Simulation summary

[DFT-PBE] L10-ordered GaMn (101) surface, film 13.1 angstroms in thickness: surface energy σ = 1.28 J m-2
[MACE-MPA-0 (machine-learned potential)] monoclinic NbTe₂ (010) surface, film 5.5 angstroms in thickness: surface energy σ = 0.51 J m-2